compound  space group  system  functional  MFA Curie temperature from linear-response J_ij [K]
Hg2MnMg  #225  transition: Curie  PBE linear response, mean field  445
MnBe4N4F  #82  transition: Curie  r2SCAN linear response, mean field  79